Calculated properties

BSE on r²SCAN gives cristobalite-type phosphorus oxynitride in I2₁2₁2₁ a N K-edge XLD of 5.42 Mb and a BSE core-exciton binding energy of the first N K-edge peak of 1.8 eV.
BSE on r²SCAN gives triclinic potassium tetraamidozincate in P1̄ a N K-edge XLD of 5.44 Mb and a BSE core-exciton binding energy of the first N K-edge peak of 1.8 eV.
BSE on r²SCAN predicts that orthorhombic AlZnON in Pca2₁ has a N K-edge XLD of 1.06 Mb and a BSE core-exciton binding energy of the first N K-edge peak of -3.1 eV.
BSE on r²SCAN predicts that trigonal tungsten hexaazide in P3̄ has a N K-edge XLD of 4.27 Mb and a BSE core-exciton binding energy of the first N K-edge peak of 2.6 eV.
BSE on r²SCAN gives orthorhombic nitrous oxide in Pnma a N K-edge XLD of 19.82 Mb and a BSE core-exciton binding energy of the first N K-edge peak of 8.2 eV.
BSE on r²SCAN gives monoclinic CaSi₇N₁₀ in Pc a N K-edge XLD of 2.54 Mb and a BSE core-exciton binding energy of the first N K-edge peak of 0.5 eV.
BSE on r²SCAN predicts that CsNO3 in Pmmn has a N K-edge XLD of 21.11 Mb and a BSE core-exciton binding energy of the first N K-edge peak of 6.7 eV.
BSE on r²SCAN gives triclinic KC₃O₅N₄H in P1̄ a N K-edge XLD of 9.53 Mb and a BSE core-exciton binding energy of the first N K-edge peak of 3.3 eV.
BSE on r²SCAN predicts that Mg2InPN4 in Pmn21 has a N K-edge XLD of 2.42 Mb and a BSE core-exciton binding energy of the first N K-edge peak of 0.3 eV.
BSE on r²SCAN gives orthorhombic PNF₂ in Cmc2₁ a N K-edge XLD of 4.08 Mb and a BSE core-exciton binding energy of the first N K-edge peak of 1.8 eV.
BSE on r²SCAN predicts that orthorhombic La₃SbN₂ in Pmmn has a N K-edge XLD of 1.18 Mb and a BSE core-exciton binding energy of the first N K-edge peak of -4.0 eV.
BSE on r²SCAN gives rhombohedral lithium nitrate in R3̄c a N K-edge XLD of 21.49 Mb and a BSE core-exciton binding energy of the first N K-edge peak of 6.6 eV.